Computed values

compound, space group, case, theory, remark, computed band gap Eg [eV]
AsCaO6P, "P312, no. 149", with the lattice vectors of CaSbAsO6, HSE12, -, 4.5
HfMgTe4Tl2, "I-42m, no. 121", -, DFT-r2SCAN, -, 1.4
CClN, I4mm, -, DD-PBE0, -, 9.8
Co2W, "C2/m, no. 12", -, optB88-vdW, -, 0.0
VSCl, C2/m, -2.4% uniaxial strain along [010], r2SCAN-L, -, 0.0
Pt2Se5Te3Zr2, "P3m1, no. 156", (0001) in-plane biaxial strain of +1.2%, HSE06+D3(BJ), -, 0.0
Ba3Ge2Pb2, "Immm, no. 71", -, AM05, -, 0.0
Mn5B2, C2/c, "+3% uniaxial strain along [010], other dimensions held", DFT-PBEsol, -, 0.0
CH3N3O2Se, P-1, -, HSE06+D3, -, 5.1
Y3IrAl3SnGe, P-6, -0.75% uniaxial strain along [11-20], DFT-HSE06, -, 0.0
CaHfNa2Te4, "P2/m, no. 10", (010) in-plane biaxial strain of +1%, DFT (LDA), -, 0.1
Al3CoCu8Ti4, "P4/mmm, no. 123", under an applied pressure of 4 GPa, DFT-HSE06, doubtful: the cell isn't fully relaxed, 0.0
MnO8Sc2Te, "Cmmm, no. 65", alternating spin-up and spin-down (001) planes, DFT-HSE06, -, 2.5
Ba2InSn, "Cm, no. 8", -3% axial strain in the [100] direction, HLE17, -, 0.0
AlGaLi2Te4, "Pc, no. 7", -, DFT-HSE06, -, 2.6
H2Mg2O3, "P-3m1, no. 164", -, DFT (LDA), -, 3.7